Calculations on ZrCrN2 (zirconium chromium nitride) [P-6m2, #187] with DFT (r2SCAN) (remark: not the ground state) yield a net magnetic moment μ of 0.81 Bohr magnetons per atom.